Computed values

AlN, Al-on-N antisite (AlN), charge +1, spin 3/2, about C3v symmetry, nucleus: Al with 4 N at 1.88 to 2.12 Å and 4 Al at 2.39 to 2.61 Å, 2.39 Å from the atom with the most spin / DD-PBE0 on HSE06 geometries (remark: the isotropic part lacks core polarization) / isotropic ²⁷Al hyperfine coupling a 6.77 MHz / axial ²⁷Al hyperfine coupling b (A∥ = a + 2b) 5.95 MHz
alpha-Al2O3 in R-3c, N on O's site next to N on O's site, charge -1, spin 1/2, about C1 symmetry, nucleus: Al with 2 N at 1.84 to 1.99 Å and 4 O at 1.87 to 2.09 Å, 1.99 Å from the atom with the most spin / DD-PBE0 on HSE06 geometries (remark: the isotropic part lacks core polarization) / isotropic ²⁷Al hyperfine coupling a -34.2 MHz / axial ²⁷Al hyperfine coupling b (A∥ = a + 2b) 2.62 MHz